DFT results

- C20H6F8N6O6 (P-1, no. 2): r2SCAN+rVV10 formation enthalpy -0.5 eV atom⁻¹